crystal; space group; case; functional; surface energy [J/m2]
tetragonal CaNb2Ir2; I4/mmm; (1 0 3) surface; DFT-r2SCAN; 1.82